Calculated properties

r²SCAN run on MgCdZnO3 (P3m1, trigonal), -1.5% [1-100] uniaxial strain finished: mean transverse strain = 0.546 %
PBEsol run on Fe2CuAl3 (P4/mmm), -0.75% uniaxial strain along [110] finished: mean transverse strain = 0.191 %
r²SCAN run on MgIn2SnO6 (R3, rhombohedral), +0.5% [1-100] uniaxial strain finished: mean transverse strain = -0.161 %
r²SCAN run on Li2PbGeS4 (I-42m), -2.4% uniaxial strain along [001] finished: mean transverse strain = 0.729 %
r²SCAN run on L10 CoPt (P4/mmm), +1.2% uniaxial strain along [110] finished: mean transverse strain = -0.460 %
r²SCAN run on SnSi3 (P-6m2), +1% uniaxial strain along [0001] finished: mean transverse strain = -0.159 %
r2SCAN+D3(BJ) run on ε-indium monoselenide, +0.5% [11-20] uniaxial strain finished: mean transverse strain = -0.142 %
r²SCAN run on Fe6AlGaSi4 (I4/mmm), +3% uniaxial strain along [001] finished: mean transverse strain = -0.745 %
r²SCAN run on FePdPt2 (P4/mmm, tetragonal), -1.5% [110] uniaxial strain finished: mean transverse strain = 0.487 %
r²SCAN run on B4P2AsSb (P-4m2, tetragonal), -1.5% [001] uniaxial strain finished: mean transverse strain = 0.302 %
r²SCAN run on Zr3N2 (R-3m, rhombohedral), +2.4% [1-100] uniaxial strain finished: mean transverse strain = -0.517 %
HSE06 run on LiSrCuF6 (P312, trigonal), +1.5% [1-100] uniaxial strain finished: mean transverse strain = -0.495 %